{"formula": "chromatite (CrCaO₄)", "xc": "PBEsol", "theoretical band gap [eV]": 2.2}
{"formula": "HfAu₂Cs₂Se₃S", "sg": "P1, No. 1", "xc": "PBEsol", "cell volume per atom [Å³/atom]": 29}